Simulation summary

With r2SCAN meta-GGA, we obtain for NaLiSc₂Hf₄S₁₂ (Cm) a ΔHf of -1.89 eV/atom.
With r2SCAN meta-GGA, we obtain for LaCu₅Sn (Pnma) a crystallographic density Dx of 8.48 g/cm3, a signed distance to the hull of all other phases (positive above) of 30 meV atom⁻¹, an E_coh of 4.07 eV/atom and a N(EF) of 0.28 per eV per atom.
With r2SCAN meta-GGA, we obtain for V₆TcRu (112) (I4/mmm) a WF of 4.03 eV.
Calculations on Ca₄Fe₁₄O₂₅ (R32) with r2SCAN+U yield an atomic volume of 11.5 Å³ per atom.